DFT results

AuIn2Sn (I-4m2) | PBEsol | density of states within about 0.2 eV of the Fermi energy: 0.420 states/eV per atom | average v$_F$: 11.97 10⁵ m/s | isotropically averaged Drude plasma energy: 8.912 eV | ab-plane unscreened plasma frequency: 8.973 eV | ħω_p,c: 8.790 eV | product of resistivity and electron mean free path, averaged over directions: 8.310 10⁻¹⁶ Ω m²
monoclinic Sr$_2$TlInCl$_2$Br$_4$ (Pm) | GW (G0W0 from r²SCAN) | computed bandgap energy: 4.8 eV
hexagonal Ti$_3$Ni$_2$Zn$_3$ (P$\bar{6}$2m) | r²SCAN | density of states within about 0.2 eV of the Fermi energy: 0.738 states/eV per atom
monoclinic MgCdZn$_2$S$_3$Se (Cm) | DD-r²SCANH+SOC | computed bandgap energy: 3.4 eV
tetragonal Ru$_3$LiSi$_2$ (P4/mmm) | r²SCAN | theoretical density: 8.206 g/cm^3 | mean distance to the closest neighbouring atom: 2.475 Å | lattice parameter a: 2.912 Å | c: 8.741 Å | average distance from the Li site to its 14 nearest neighbors: 2.716 Å
orthorhombic Ta$_2$ZrTiN$_4$ (Cmmm), at the lattice parameters of Hf$_2$ZrTiN$_4$ | r²SCAN-L (remark: doubtful: the k-mesh, or the interpolation on it, may be too coarse) | density of states within about 0.2 eV of the Fermi energy: 0.424 states/eV per atom
AlAsSiSe (P3m1), +2% uniaxial strain along [11-20] | HSE06+D3 | computed bandgap energy: 1.5 eV
Cd3HgS3Se (P3m1) | HSE12 | computed E$_g$^dir: 1.624 eV
trigonal TaSiGe (P3$_2$12) | BEEF-vdW | lowest zone-centre optic mode frequency (negative when imaginary): 87.14 cm-1
Cu2CdGeSeTe3 (Cm), -1.5% biaxial strain in the (001) plane | SG4 | cell volume per atom: 26 A^3/atom
monoclinic In$_2$SnI$_4$ (C2/m) | PBEsol | static ε$_r$: 21
Mg2MoO5 (Cmcm) | r²SCAN | harmonic mean of the directional hole effective masses: 1.769 mₑ